DFT results

* gas-phase dissociative ionization e⁻ + InHEt2 → InHEt + C2H5⁺ + 2 e⁻: CCSD(T)//ωB97X-D3(BJ) (remark: not checked against measurements) thermochemical reaction threshold ΔE(0 K) 10.59 eV
* the gas-phase dissociative electron attachment e⁻ + YCl3 → YCl2⁻ + Cl: CCSD(T)//ωB97X-D3(BJ) (remark: not checked against measurements) thermochemical reaction threshold ΔE(0 K) 3.66 eV
* gas-phase dissociative ionization e⁻ + SnMeI3 → SnMeI2 + I⁺ + 2 e⁻: B2GP-PLYP-D3(BJ)//ωB97X-D3(BJ) (remark: not checked against measurements) thermochemical reaction threshold ΔE(0 K) 12.84 eV
* gas-phase dipolar dissociation e⁻ + Ni(CO)2(PF3) → Ni(CO)(PF3)⁻ + CO⁺ + e⁻: ωB97M-V//ωB97X-D3(BJ) (remark: not checked against measurements; the double hybrid and the other functionals disagree) thermochemical reaction threshold ΔE(0 K) 14.99 eV